First-principles data

fluorine interstitial close to the amorphous Al2O3/amorphous InGaZnO4 interface (6.3 Å into amorphous InGaZnO4 from interface 2, bonded to 2 In at charge +1 and to 2 In + 1 Zn at charge -1) was studied in TASK (remark: one site in one model; includes a wider rearrangement of the stack; involves a charge at which the stack's own anions bond to each other; the defect moves or rebonds away from this site; not converged with the cell's size; its depth differs with its charge; the same calculation in HSE06 missed its lab check), where its effective correlation energy U_eff at charge state 0 equals -1.04 eV.
Within RPBE on rescaled r2SCAN geometries, the F-O pair (F off-centre on a vacant Si site and O off-centre on a vacant Ni site) in NiSi (space group Pnma, no. 62) (MnP type structure, 96-site supercell, 4.93 Å apart, on lattice sites 3.75 Å apart, sharing no host neighbours, F beside 3 Ni, O beside 3 Si) (remark: not checked against measurements; may include binding to the vacancies beside the guests; the interaction reaches far, so further shells and periodic images may matter) is found to have a binding energy (positive for attraction) of 0.091 eV.
Within TASK on r2SCAN geometries, Ge-doped BAs (F-43m, 3.12% of B sites substituted, 1.1×10²¹ cm⁻³) (periodically repeated neutral dopants, lattice constants fixed at the undoped r2SCAN values, no SOC) (remark: not checked against measurements) is found to have an impurity scattering potential for electrons (rms matrix element times cell volume) at q = 0.66 Å⁻¹ and 0.01 eV from the conduction band edge of 13 eV Å³.
Within optB88-vdW//rev-vdW-DF2, Ni(PF3)2 on Al-terminated Ni2Al3(10-11) (remark: the same calculation in rev-vdW-DF2 missed its lab check) is found to have a reaction energy to form it from solid nickel and gaseous HF, PH3 and H2 of -6.27 eV.
InAlP2 (P-4m2) with Sn on 6.25% of the Al sites (6.8×10²⁰ cm⁻³) (ordered alloy, periodic array of neutral dopants, at the undoped r2SCAN lattice, no spin-orbit coupling) was studied in TASK on r2SCAN geometries (remark: not checked against measurements), where its conduction valley energy at k = 0.21·Z (from Γ) relative to the CBM in the undoped host equals 0.108 eV, its change on doping of the conduction-band valley energy at 0.21 from Γ to Z relative to E_C equals -0.026 eV, its energy of the R-point conduction-band valley above the conduction-band minimum (undoped host) equals 0.103 eV and its change upon doping in the energy offset of the R conduction valley from the CBM equals 0.023 eV.
Within DFT (PBEsol), the band of the skeletal bend at CH bonded to two C and Hf (mixed with the bend of CH bonded to two C and Hf; skeletal bend at Hf bonded to 11 C and O; the higher in wavenumber of 2 such; 4 modes per cell) at the reacting site after the step O-H* + HfCp2Me2 → O-Hf(C5H5)2Me* + CH4 on α-cristobalite SiO2(101) with 4.9 single silanols per nm² (1.6 nm² cell) (remark: not checked against measurements; the product may have lower forms) is found to have an IR band intensity per simulation cell (electric field along the surface normal) of 1.9 km/mol.
a perfect crystal of hcp Ru (stretched perpendicular to the (10-11) plane at 0 K, zero lateral and shear strain, smallest unit cell, which cannot slip, positive values tensile) was studied in RPBE, where its σ_nn(ε = 18%) equals 41.6 GPa, its σ_nn(ε = 18.75%) equals 41.6 GPa, its σ_nn(ε = 19.5%) equals 41.5 GPa, its σ_nn(ε = 21%) equals 41.2 GPa, its σ_nn(ε = 24%) equals 39.6 GPa and its σ_nn(ε = 27%) equals 37.4 GPa.
An O atom (neighbours Ga at 1.92 Å (which has 5 O), Zn at 1.93 Å (4 O), Zn at 1.95 Å (4 O), Zn at 2.39 Å (5 O)) in amorphous Ga-Zn mixed oxide with a molar Ga-to-Zn ratio of 1:2 (no defects, quench #1, broadening = 1 eV, energy calibrated to expt. ZnO peak) was studied in r2SCAN with a full core hole (remark: not checked against measurements; a learned potential made the glass), where its peak absorption cross section at the oxygen K edge (1st peak out of 2) equals 1.17 Mb and its σ_abs at O K-edge peak 2 of 2 equals 0.43 Mb.
Sn on Hf's site next to interstitial N in monoclinic HfO2 (space group P21/c) (charge +1) was studied in r2SCAN meta-GGA, where its Bader atomic charge at a single O site (distance to defect centre: 2.9 Å) equals -0.95 e, its O Bader charge averaged over 2 atoms located 3.0 Å from the center of the defect equals -1.34 e, its Bader atomic charge at a single O site (distance to defect centre: 3.1 Å) equals -1.34 e, its Bader atomic charge at a single O site (distance to defect centre: 3.2 Å) equals -1.34 e, its Bader atomic charge at a single O site (distance to defect centre: 3.4 Å) equals -1.28 e and its Bader atomic charge at a single O site (distance to defect centre: 3.5 Å) equals -1.33 e.
Within RPBE//rev-vdW-DF2, the SiH2Cl–H bond-breaking step SiH3Cl* → SiH2Cl* + H* on Si-terminated TaSi2(10-12) with 3.9 N(CH3)2 nm⁻² preadsorbed (slab cell with a surface area of 1.53 nm²) (remark: not checked against measurements; a pose with a barely broken bond is lower; an adsorbed state may be short-lived; the surface itself rearranges; the layer rearranges into a higher form than its reference, and a lower one may exist) is found to have a reaction energy relative to isolated adsorbed species, without coadsorbate interactions of 0.17 eV.
Within transition-state theory on RPBE//r2SCAN+rVV10, the reaction CH3* + H* → CH4(g) (recombinative desorption) at two bonded surface atoms (Ga-CH3 and Bi-H) on GaAs (110) surface, otherwise clean (in-plane supercell area 1.35 nm²) (remark: r2SCAN+rVV10 missed its lab check on barriers) is found to have a log10 of the rate constant in s⁻¹ at 400 °C of 6.7, a log10 of the rate constant in s⁻¹ at 550 °C of 7.8 and a log10 of the rate constant in s⁻¹ at 700 °C of 8.5.
The Si_N-Mg_Si associate in beta-Si3N4 (N sublattice position coordinated by 3 Si atoms, mean separation 1.74 Å, total spin magnetization 1 μB (charge state -2), 0 μB (charge state -3)) was studied in DD-r2SCAN (remark: the pair isn't bound at some charges; such values missed their lab check), where its ΔE_rel at q = -2, initial geometry q = -3 equals 1.22 eV, its Huang–Rhys factor for lattice relaxation after the charge-state change -3 → -2, evaluated in charge state -2 equals 29, its effective vibrational energy ħΩ of the charge -2 state along the -2/-3 configuration coordinate equals 37 meV, its ΔE_rel at q = -3, initial geometry q = -2 equals 1.15 eV, its Huang–Rhys factor for lattice relaxation after the charge-state change -2 → -3, evaluated in charge state -3 equals 24 and its effective vibrational energy ħΩ of the charge -3 state along the -2/-3 configuration coordinate equals 42 meV.